HSE06 with independent particles run on wurtzite magnesium telluride, wavelength: 193 finished: absorption coefficient at 193 nm on HSE06's bands = 140.92 per μm, electronic permittivity by independent particles on HSE06's bands = 5.00, Abbe number on HSE06's bands = 13.6
HSE06 with independent particles run on MgTeO4 (P2_1/c, No. 14), wavelength: 193 finished: absorption coefficient at 193 nm on HSE06's bands = 26.82 per μm, electronic permittivity by independent particles on HSE06's bands = 3.46, Abbe number on HSE06's bands = 34.2
HSE06 with independent particles run on LiOsF6 (R-3), wavelength: 193 finished: absorption coefficient at 193 nm on HSE06's bands = 40.64 per μm, electronic permittivity by independent particles on HSE06's bands = 2.56, Abbe number on HSE06's bands = 36.9
HSE06 with independent particles run on cubic gallium(III) nitride, wavelength: 193 finished: absorption coefficient at 193 nm on HSE06's bands = 25.73 per μm, electronic permittivity by independent particles on HSE06's bands = 4.77, Abbe number on HSE06's bands = 20.5; vs lab value: electronic permittivity = 5.35 (zinc blende, single crystal, 300 K)